Calculated properties

We ran r2SCAN on Zn<sub>3</sub>Se<sub>2</sub>S (space group Cc) and found that its volume is 22 Å³ per atom.

We ran r2SCAN+rVV10 on kesterite SnZnCuAgS<sub>4</sub> and found that its density is 4.78 g/cm³, its energy above competing phases is 20 meV/atom and its cohesive energy is 3.61 eV/atom.

When TaCuO<sub>3</sub> (space group C2/m) is calculated with r2SCAN0, the net magnetic moment is 0.0 μB per atom.

When RhBiSe (space group P2<sub>1</sub>3) is calculated with r2SCAN+rVV10, the bulk modulus is 117 GPa.

When Al<sub>8</sub>Mg<sub>3</sub>Rb (space group P3m1) is calculated with r2SCAN, the formation energy is 0.1 eV per atom.

We ran HSE06 on BiMgS2Br (space group C2/m) and found that its calculated band gap is 3.0 eV.

We ran r2SCAN+rVV10 on OsPd<sub>8</sub>Se<sub>15</sub> (space group R3) and found that its density is 7.78 g/cm³, its energy above competing phases is 167 meV/atom, its cohesive energy is 3.69 eV/atom and its states at Fermi level is 0.56 per eV per atom.

When the (010) facet of In<sub>4</sub>NiMg (space group Cmcm) (NSP calculation) is calculated with r2SCAN, the surface energy is 0.6 J/m².